DFT results

* hexagonal GaN, nearest-neighbor $\mathrm{As_{N}}$–$\mathrm{Li_{Ga}}$ pair, charge -1, spin 1/2, about C3v symmetry, nucleus: Ga with 4 N at 1.89 to 1.97 Å, 3.57 Å from the atom with the most spin, mean of 6 alike: HSE06 hybrid DFT (remark: the isotropic part lacks core polarization) principal ⁶⁹Ga hyperfine value (smallest in size) -13.0 MHz, principal ⁶⁹Ga hyperfine value (middle in size) -13.5 MHz, principal ⁶⁹Ga hyperfine value (largest in size) -14.0 MHz
* β-Ga$_2$O$_3$, $\mathrm{Be_{Ga}}$ defect, charge +1, spin 1, on the Ga site with 4 O at a mean 1.84 Å, about C1 symmetry, nucleus: Ga with 4 O at 1.83 to 1.87 Å, 5.13 Å from the atom with the most spin: HSE06 hybrid DFT (remark: a lower, rearranged state exists; the isotropic part lacks core polarization) principal ⁶⁹Ga hyperfine value (smallest in size) -12.0 MHz, principal ⁶⁹Ga hyperfine value (middle in size) -12.8 MHz, principal ⁶⁹Ga hyperfine value (largest in size) -13.0 MHz